According to r2SCAN+rVV10, melt-quenched amorphous Al2O3–SiO2–ZnO (38.9 mol% Al2O3, 36.1 mol% SiO2, 25 mol% ZnO) (remark: a learned potential made the glass) has a mass density ρ_m of 3.247 g/cc, a Young's modulus of 113.770 GPa, an average coordination number of the cations of 4.340, a mean bond length ⟨d⟩ of 1.797 Å and a formation energy E_f of -2.893 eV/atom.

At the r2SCAN+rVV10 level, melt-quenched amorphous Ta2O5–Lu2O3–Al2O3 (54 mol% Ta2O5, 35 mol% Lu2O3, 11 mol% Al2O3) (remark: a learned potential made the glass) shows a mass density ρ_m of 8.134 g/cc, a Young's modulus of 116.204 GPa, an average coordination number of the cations of 5.970, a mean bond length ⟨d⟩ of 2.073 Å and a formation energy E_f of -3.310 eV/atom.

According to r2SCAN+rVV10, amorphous Ge49Si8Te29Se14 (remark: a learned potential made the glass) has a dens. of 5.05 g/cc.

According to r2SCAN+rVV10, melt-quenched amorphous SiO2–Y2O3 (85.7 mol% SiO2, 14.3 mol% Y2O3) (remark: a learned potential made the glass) has a dens. of 3.03 g/cc.

At the r2SCAN+rVV10 level, melt-quenched amorphous HfO2–ZrO2–SrO (60 mol% HfO2, 33 mol% ZrO2, 7 mol% SrO) (remark: a learned potential made the glass) shows a dens. of 7.79 g/cc.

At the r2SCAN+rVV10 level, melt-quenched amorphous La2O3–SrO (57.5 mol% La2O3, 42.5 mol% SrO) (remark: a learned potential made the glass) shows a mass density ρ_m of 5.682 g/cc, a Young's modulus of 64.065 GPa, an average coordination number of the cations of 5.915, a mean bond length ⟨d⟩ of 2.457 Å and a formation energy E_f of -3.445 eV/atom.

According to r2SCAN+rVV10, amorphous Ta50Hf28Al22 oxide (remark: a learned potential made the glass) has a dens. of 7.49 g/cc.

According to DFT (r2SCAN), a-Fe68Co19B13 (at.%) (remark: a learned potential made the glass; some cells are partly ordered) has a dens. of 7.67 g/cc.

According to r2SCAN+rVV10, amorphous As14Te74Se12 (remark: a learned potential made the glass) has a dens. of 5.42 g/cc.

According to r2SCAN+rVV10, amorphous In84Zn16 oxide (remark: a learned potential made the glass) has a dens. of 6.67 g/cc.

According to r2SCAN+rVV10, melt-quenched amorphous SiO2–Al2O3–B2O3–Li2O (50.7 mol% SiO2, 17.2 mol% Al2O3, 16.4 mol% B2O3, 15.7 mol% Li2O) (remark: a learned potential made the glass) has a mass density ρ_m of 2.393 g/cc, a Young's modulus of 69.738 GPa, an average coordination number of the cations of 3.898, a mean bond length ⟨d⟩ of 1.711 Å and a formation energy E_f of -2.866 eV/atom.

At the a learned potential level, amorphous Si71Al29 oxynitride with 37% N shows a ρ_mass of 2.742 g/cc, a number of atoms per unit volume of 81.993 atoms/nm³ and an average coordination number of the cations of 4.068.